Calculated properties

Calculations on TiVMoN3 (space group P3m1) (at 1.5 GPa) with PBE yield a relative volume variation of -0.483 %.
With PBEsol, we obtain for Ge3Si3Sn2 (space group No. 156) (pressure: 2 GPa) a relative volume variation of -2.734 %.
Calculations on Fe6Se5Te (space group No. 146) (pressure: 2 GPa) with PBE yield a relative volume variation of -3.251 %.
Calculations on Sr2CaTi3O9 (space group P4/mmm) (at 4.5 GPa) with PBEsol yield a relative volume variation of -2.267 %.
Calculations on GaN (space group No. 194) (pressure: 1.5 GPa) with rVV10 yield a relative volume variation of -4.912 %.
With PBEsol, we obtain for Ba2O6TiZr (space group No. 123) (pressure: 16 GPa) a relative volume variation of -7.569 %.
Calculations on AsSbSTe2 (space group R3m) (at 1 GPa) with PBE+D3(BJ) yield a relative volume variation of -2.265 %.
Calculations on Ge5Si3 (space group No. 156) (pressure: 2 GPa) with PBE yield a relative volume variation of -2.600 %.
Calculations on AlGaO3 (space group No. 155) (pressure: 2.5 GPa) with PBE yield a relative volume variation of -1.134 %.
With r2SCAN, we obtain for PPbSbZn2 (space group No. 99) (pressure: 2 GPa) a relative volume variation of -3.978 %.
With r2SCAN, we obtain for K2MoO6Zr (space group No. 123) (pressure: 2 GPa) a relative volume variation of -1.200 %.
With r2SCAN, we obtain for Ti4Co7Ge3Si3 (space group R3m) (at 2 GPa) a relative volume variation of -0.988 %.
Calculations on Mg2O5Zn3 (space group No. 119) (pressure: 6 GPa) with PBE yield a relative volume variation of -4.344 %.
With PBE, we obtain for WZ InP (pressure: 1 GPa) a relative volume variation of -1.598 %.
With PBEsol, we obtain for HfO6Sn2Ti (space group No. 107) (pressure: 4 GPa) a relative volume variation of -3.153 %.
With LDA, we obtain for CaHf2O6Sr (space group No. 123) (pressure: 2 GPa) a relative volume variation of -1.009 %.
With PBE+D3(BJ), we obtain for MoSbBr (space group P-6m2) (at 3 GPa) a relative volume variation of -5.027 %.
With PBE, we obtain for N2TaV (space group No. 174) (pressure: 3 GPa) a relative volume variation of -1.031 %.
With LDA, we obtain for Al3GaSb4 (space group No. 115) (pressure: 8 GPa) a relative volume variation of -10.51 %.
With PBE, we obtain for AlNbO4 (space group P-4m2) (at 6 GPa) a relative volume variation of -3.213 %.
With PBE+D3(BJ), we obtain for C2GeSi (space group No. 160) (pressure: 2 GPa) a relative volume variation of -23.34 %.
With PBE, we obtain for AgAu2InSn (space group No. 156) (pressure: 4 GPa) a relative volume variation of -5.147 %.
Calculations on CO2 (space group No. 180) (pressure: 6 GPa) with r2SCAN yield a relative volume variation of -2.179 %.
Calculations on W2SeO9 (space group P4/mmm) (at 1.5 GPa) with PBE yield a relative volume variation of -0.768 %.